Computed values

DFT (r2SCAN) gives monoclinic MnO2H (space group C2/m) a formation energy from the elements of -1.7 eV per atom. When MnO2H (monoclinic, P21/c) is measured, the formation enthalpy is -577 kJ/mol (298 K). DFT (r2SCAN) gives NbIrAl (space group Cmcm) a formation energy from the elements of -0.7 eV per atom. DFT (r2SCAN) gives Na2LiBO3 (space group P-1) a formation energy from the elements of -2.2 eV per atom. DFT (r2SCAN) predicts that monoclinic VLaO2N (space group C2) has a formation energy from the elements of -2.7 eV per atom. DFT (r2SCAN) predicts that tetragonal RuRh8 intermetallic (space group I4/mmm) has a formation energy from the elements of 0.0 eV per atom. r2SCAN+rVV10 gives orthorhombic AuBiOS (space group Cmme) a formation energy from the elements of -0.7 eV per atom. DFT (r2SCAN) predicts that hexagonal europium copper beryllium germanide (Eu3CuBe2Ge3) (space group P-6m2) has a formation energy from the elements of -0.5 eV per atom. DFT-PBE gives CrPt3Zn2 (space group P4/mmm) a formation energy from the elements of -0.5 eV per atom. r2SCAN+rVV10 gives cubic PbRbBr3 a formation energy from the elements of -1.4 eV per atom. DFT (r2SCAN) gives hexagonal lutetium zinc germanide (LuZnGe) (space group P63/mmc) a formation energy from the elements of -0.7 eV per atom. DFT (r2SCAN) gives Ni3PtZn4 (space group I4/mmm) a formation energy from the elements of -0.3 eV per atom. DFT-PBE gives trigonal manganese tungsten oxide (Mn3W2O12) (space group P-3) a formation energy from the elements of -1.8 eV per atom. r2SCAN+rVV10 gives rhombohedral thallium iodide (TlI) (space group R-3) a formation energy from the elements of -0.7 eV per atom. Experiment gives TlI (Cmcm) a formation enthalpy of -29.7 kcal/mol (298 K). DFT (r2SCAN) gives rhombohedral Ta5ZrB6C4 (space group R-3m) a formation energy from the elements of -0.4 eV per atom. r2SCAN+U+rVV10 gives Gd2MnFeO6 (space group P21/c) a formation energy from the elements of -2.9 eV per atom. DFT (r2SCAN) gives rhombohedral copper iron oxide (CuFe3O6) (space group R32) a formation energy from the elements of -1.4 eV per atom. DFT-PBE gives Sr2HfZrO6 (space group P21/c) a formation energy from the elements of -3.3 eV per atom. DFT-PBE predicts that cubic lithium magnesium arsenide (LiMgAs) (space group F-43m) has a formation energy from the elements of -0.8 eV per atom. r2SCAN+U gives triclinic iron palladium fluoride (FePdF5) (space group P-1) a formation energy from the elements of -2.1 eV per atom. DFT (r2SCAN) predicts that tetragonal niobium nickel phosphide (Nb4NiP) (space group I422) has a formation energy from the elements of -0.6 eV per atom. DFT (r2SCAN) gives monoclinic CaH3N (space group P21/c) a formation energy from the elements of -0.6 eV per atom. DFT (r2SCAN) predicts that triclinic cesium gadolinium chloride (CsGdCl4) (space group P-1) has a formation energy from the elements of -2.5 eV per atom. r2SCAN+rVV10 predicts that rhombohedral Hf10B3Te6 (space group R-3m) has a formation energy from the elements of -0.7 eV per atom. r2SCAN+D4 predicts that triclinic LiOH·2H2O (space group P1) has a formation energy from the elements of -1.2 eV per atom. DFT (r2SCAN) predicts that corundum-type In2O3 (no spin) has a formation energy from the elements of -1.8 eV per atom. Measurements on In2O3 (α, R-3c) find a formation enthalpy of -925.92 kJ/mol (298 K). DFT (r2SCAN) gives cubic V6IrPt intermetallic (space group Pm-3) a formation energy from the elements of -0.5 eV per atom. r2SCAN+U+rVV10 gives triclinic thallium manganese oxide (TlMnO2) (space group P-1) a formation energy from the elements of -1.5 eV per atom. DFT (r2SCAN) predicts that orthorhombic LuNiIn2 intermetallic (space group Cmcm) has a formation energy from the elements of -0.5 eV per atom. DFT (r2SCAN) predicts that hexagonal rubidium molybdenum sulfide (RbMo3S3) (space group P63/m) has a formation energy from the elements of -1.0 eV per atom. DFT-PBEsol predicts that Ti2Tc (space group I4/mmm) has a formation energy from the elements of -0.3 eV per atom. DFT (r2SCAN) gives AgF3 (space group Fd-3m) a formation energy from the elements of -1.1 eV per atom. DFT (r2SCAN) gives rhombohedral Fe6RuBe2 intermetallic (space group R-3) a formation energy from the elements of 0.0 eV per atom.